DFT results

the (11-20) hexagonal MgPbSSe surface [P-6m2] (3.9 Å thick film) was studied in r2SCAN, where its CBM depth below vacuum equals 3.2 eV.
Within HSE06, a sheet of Pt3S5Te (remark: doubtful) is found to have a CBM depth below vacuum of 4.0 eV.
Within r2SCAN+rVV10, Cl substituting for S (next to 2 Hf and 1 Zr) in a sheet of HfZrTiS6 (3.33% Cl) is found to have a CBM depth below vacuum of 5.5 eV.
A sheet of tetragonal bismuth(III) oxybromide [P4/nmm] (1 monolayer) was studied in rev-vdW-DF2, where its CBM depth below vacuum equals 5.0 eV.
Within r2SCAN+rVV10, the (100) monoclinic plumbic oxide surface [C2/m] (7.8 Å thick film) is found to have a CBM depth below vacuum of 7.1 eV.
the (100) tetragonal Cu2GeMgSe4 surface [I-42m] (8.6 Å thick film) was studied in r2SCAN+D3(BJ), where its CBM depth below vacuum equals 4.5 eV.
A sheet of rhombohedral I6Li2Te [R-3] (layer count 2) was studied in rVV10, where its CBM depth below vacuum equals 4.6 eV.
Within HSE12s, the (11-20) rhombohedral Li2Na2P2Sr surface [R-3m] (6.6 Å thick film) is found to have a CBM depth below vacuum of 2.6 eV.
the (001) orthorhombic Ba2F6Pb surface [Immm] (6.4 Å thick film) was studied in PBEsol+D3(BJ), where its CBM depth below vacuum equals 0.6 eV.
Within LDA, a (110) film of O3SrTc (slab thickness of about 10 Å, indexed in the ordered cell, O atoms nearest the surface replaced with S) is found to have a CBM depth below vacuum of 4.3 eV.
Within PBEsol, the (010) monoclinic Cd3PbS4 surface [Cm] (8.4 Å thick film) is found to have a CBM depth below vacuum of 3.7 eV.
the (100) orthorhombic silver antimony disulfide surface [Pnma] (12.3 Å thick film) was studied in PBEsol, where its CBM depth below vacuum equals 4.9 eV.
Within r2SCAN, the (010) monoclinic ordered Mg0.5Cd0.5Te surface [Cm] (11.4 Å thick film) is found to have a CBM depth below vacuum of 3.4 eV.
the (11-20) hexagonal BeNaP surface [P-6m2] (9.1 Å thick film) was studied in mTASK, where its CBM depth below vacuum equals 2.1 eV.
The (11-20) surface of InAl3P3Sb [R3m] (10.1 Å film) was studied in optPBE-vdW, where its CBM depth below vacuum equals 4.5 eV.
the (110) orthorhombic AsHgSbSr2 surface [Cmc21] (8.8 Å thick film) was studied in r2SCAN, where its CBM depth below vacuum equals 2.1 eV.
The (11-20) surface of BaPtTe [P63/mmc] (9.2 Å film) was studied in MGGAC, where its CBM depth below vacuum equals 3.1 eV.
Within HSE06, the (100) surface of Sn2HgS3 [I4/mmm] (7.9 Å film) is found to have a CBM depth below vacuum of 3.3 eV.
The (100) surface of Ba2CoB2O6 [C2/m] (12.5 Å film) was studied in TASK (remark: not the ground state), where its CBM depth below vacuum equals 1.4 eV.
The (010) surface of BaSn5Te6 [C2/m] (13.6 Å film) was studied in HSE06, where its CBM depth below vacuum equals 4.2 eV.
the (110) monoclinic CaGaI3 surface [C2/m] (19.4 Å thick film) was studied in LAK, where its CBM depth below vacuum equals 2.6 eV.
Within r2SCAN+D3(BJ), a sheet of orthorhombic InSbTe3 [Pnma] (layer count 2) is found to have a CBM depth below vacuum of 4.4 eV.
Within HISS, the (10-10) surface of TeO3 [R-3c] (7.2 Å film) is found to have a CBM depth below vacuum of 7.0 eV.
the (001) orthorhombic yttrium orthoscandate surface [Pnma] (8.1 Å thick film) was studied in HSE06, where its CBM depth below vacuum equals 1.8 eV.
Within HSE06+D3, a sheet of monoclinic CdSe3Zn2 [P21/m] (layer count 2) is found to have a CBM depth below vacuum of 3.7 eV.
Within r2SCAN+D4, a sheet of diantimony triselenide is found to have a CBM depth below vacuum of 4.3 eV.
Within PBEsol, the (11-20) hexagonal CScSeY surface [P63mc] (5.4 Å thick film) is found to have a CBM depth below vacuum of 3.4 eV.
Within HSEsol, the (010) surface of BiInO3 [Pna21] (11.3 Å film) is found to have a CBM depth below vacuum of 2.7 eV.
Within PBEsol, the (110) surface of Ca2Nb2O7 [C2/m] (10.9 Å film) is found to have a CBM depth below vacuum of 2.8 eV.
Within TASK, the (010) orthorhombic aluminum orthoniobate surface [P21212] (4.9 Å thick film) is found to have a CBM depth below vacuum of 2.9 eV.
A sheet of NbOBr2 [P-1] (1 layer) was studied in HSE12s, where its CBM depth below vacuum equals 4.7 eV.
the (11-20) trigonal GeSe3Sn2 surface [P3m1] (6.2 Å thick film) was studied in r2SCAN, where its CBM depth below vacuum equals 4.1 eV.